Task: estimate the hybrid DFT (HSE06) result for CaV3O5 (P21/m).
Answer: high-frequency dielectric constant 5.85, refractive index n 2.42, refractive index anisotropy (Δn) 0.495, sub-bandgap reflectance 0.172 and α$_e$ 14.0 Å³ per formula unit

Task: estimate the PBEsol+U result for Sr$_2$CoB$_2$O$_6$ (C2/m, monoclinic).
Answer: high-frequency dielectric constant 3.62, phonon contribution to the static permittivity 7.66, refractive index n 1.90, refractive index anisotropy (Δn) 0.115, sub-bandgap reflectance 0.097 and α$_e$ 13.7 Å³ per formula unit

Q: What does r²SCAN and r²SCAN+rVV10 give for AsS$_2$ (P2$_1$, monoclinic)?
A: The high-frequency dielectric constant is 7.41, the phonon contribution to the static permittivity is 2.87, the refractive index n is 2.72, the refractive index anisotropy (Δn) is 0.254, the sub-bandgap reflectance is 0.214 and the α$_e$ is 11.1 Å³ per formula unit.

Task: estimate the hybrid DFT (HSE06) result for IrInBa$_2$O$_6$ (C2/m, monoclinic).
Answer: high-frequency dielectric constant 5.25, refractive index n 2.29, refractive index anisotropy (Δn) 0.122, sub-bandgap reflectance 0.154 and α$_e$ 20.2 Å³ per formula unit

Q: What does DFT (r2SCAN) give for TlAlO2 (Fd-3m) (remark: has imaginary modes)?
A: The high-frequency dielectric constant is 4.87, the refractive index n is 2.21, the refractive index anisotropy (Δn) is 0.000, the sub-bandgap reflectance is 0.141, the α$_e$ is 8.59 Å³ per formula unit and the highest infrared-active longitudinal optical mode frequency is 984 cm^-1.

Q: What does DFT (r2SCAN) give for Al$_2$CaP$_2$ (P6$_3$/mmc, hexagonal)?
A: The high-frequency dielectric constant is 9.13, the phonon contribution to the static permittivity is 4.74, the refractive index n is 3.02, the refractive index anisotropy (Δn) is 0.094, the sub-bandgap reflectance is 0.253 and the α$_e$ is 18.6 Å³ per formula unit.

Task: estimate the hybrid DFT (HSE06) result for Cu2Ga2TeS3 (C2).
Answer: high-frequency dielectric constant 7.29, refractive index n 2.70, refractive index anisotropy (Δn) 0.019, sub-bandgap reflectance 0.211 and α$_e$ 26.6 Å³ per formula unit

Q: What does DFT (r2SCAN) give for ZnV2O6 (Pbcn)?
A: The high-frequency dielectric constant is 6.56, the phonon contribution to the static permittivity is 20.0, the refractive index n is 2.56, the refractive index anisotropy (Δn) is 0.230, the sub-bandgap reflectance is 0.192 and the α$_e$ is 14.0 Å³ per formula unit.

Task: estimate the hybrid DFT (HSE06) result for SrHf(PO4)2 (C2/c).
Answer: high-frequency dielectric constant 2.73, refractive index n 1.65, refractive index anisotropy (Δn) 0.027, sub-bandgap reflectance 0.061 and α$_e$ 14.6 Å³ per formula unit

Q: What does hybrid DFT (HSE06) give for PtS$_2$ (platinum disulfide) (Fd-3m, cubic)?
A: The high-frequency dielectric constant is 9.75, the refractive index n is 3.12, the refractive index anisotropy (Δn) is 0.000, the sub-bandgap reflectance is 0.265 and the α$_e$ is 11.1 Å³ per formula unit.

Task: estimate the DFT (r2SCAN) result for double perovskite strontium magnesium tungstate (I4/m, tetragonal).
Answer: high-frequency dielectric constant 4.05, phonon contribution to the static permittivity 16.9, refractive index n 2.01, refractive index anisotropy (Δn) 0.011, sub-bandgap reflectance 0.113 and α$_e$ 14.9 Å³ per formula unit

Task: estimate the DFT (r2SCAN) result for CaLu2O4 (Cmcm).
Answer: high-frequency dielectric constant 3.96, phonon contribution to the static permittivity 16.5, refractive index n 1.99, refractive index anisotropy (Δn) 0.100, sub-bandgap reflectance 0.109 and α$_e$ 11.0 Å³ per formula unit

Q: What does hybrid DFT (HSE06) give for ZrFeF$_6$ (P-1, triclinic)?
A: The high-frequency dielectric constant is 2.14, the refractive index n is 1.46, the refractive index anisotropy (Δn) is 0.016, the sub-bandgap reflectance is 0.035 and the α$_e$ is 8.14 Å³ per formula unit.

Q: What does r²SCAN and r²SCAN+rVV10 give for La3CuGeSe7 (P63)?
A: The high-frequency dielectric constant is 7.98, the phonon contribution to the static permittivity is 7.52, the refractive index n is 2.82, the refractive index anisotropy (Δn) is 0.043, the sub-bandgap reflectance is 0.228 and the α$_e$ is 51.1 Å³ per formula unit.

Task: estimate the hybrid DFT (HSE06) result for MoCuO$_3$F$_2$ (P2$_1$/m, monoclinic).
Answer: high-frequency dielectric constant 3.79, refractive index n 1.95, refractive index anisotropy (Δn) 0.311, sub-bandgap reflectance 0.103 and α$_e$ 10.2 Å³ per formula unit

Task: estimate the hybrid DFT (HSE06) result for Sr2CoNbO6 (Fm-3m).
Answer: high-frequency dielectric constant 5.15, refractive index n 2.27, refractive index anisotropy (Δn) 0.000, sub-bandgap reflectance 0.151 and α$_e$ 16.2 Å³ per formula unit